{"formula": "V6RhCu", "sg": "Pm-3", "case": "Pt_Rh defect, 1 out of 4", "xc": "DFT (PBEsol)", "near-Fermi-level density of states (DOS, window half-width ≈ 0.4 eV) [states/eV per atom]": 1.102}
{"formula": "MoSi2C3", "sg": "P6_3mc", "case": "V_C^0 defect (next to 3 Mo and 1 Si), 48-atom supercell, referenced to the pure elements", "xc": "LAK", "remark": "doubtful: it includes the strain energy of another functional's geometry", "defect formation enthalpy ΔH_f [eV]": 0.8}
{"formula": "ScPdCuSn", "sg": "F-43m", "case": "Si substituting for Sn, 1 in 8", "xc": "DFT (PBEsol)", "near-Fermi-level density of states (DOS, window half-width ≈ 0.4 eV) [states/eV per atom]": 0.358}
{"formula": "ScCuSnS3", "sg": "P21/m", "case": "Hg substituting for Cu, 1 in 6", "xc": "r2SCAN+SOC", "remark": "doubtful: it includes the strain energy of another functional's geometry", "substitution energy E_sub [eV]": 2.1}